Calculated properties

scalar-relativistic r2SCAN run on isolated neutral Pt–Pt atom pair, lowest-lying state found, unrestricted orbitals (remark: spin-contaminated, so the true ground state's may differ) finished: N_α − N_β at R = 0.6 Å = 0.00, N_α − N_β at R = 0.7 Å = 0.00
r2SCAN on HSE06 geometries run on wurtzite AlN, H–vacancy complex (H_i–Va_Al), charge +1, spin 3/2, about Cs symmetry, nucleus: Al with 4 N at 1.87 to 1.88 Å, 1.88 Å from the atom with the most spin, mean of 2 alike, the higher in isotropic coupling's size of 2 such (remark: a state with opposed spins is lower; the ground state is unsure; the sign means little, as η is near 1) finished: ²⁷Al quadrupolar coupling constant = 2.75 MHz
r2SCAN-D4//ωB97X-D3(BJ) run on H + SiH3N(CH3)2 → H2 + SiH3N(CH2)(CH3) (abstraction, gas phase) finished: enthalpy change of the reaction at 298 K = -63.9 kJ/mol
CCSD(T)//ωB97X-D3(BJ) run on gas-phase ion-pair dissociation e⁻ + PHCl2 → PHCl⁺ + Cl⁻ + e⁻ (remark: not checked against measurements) finished: E_th (thermochemical, 0 K) = 8.80 eV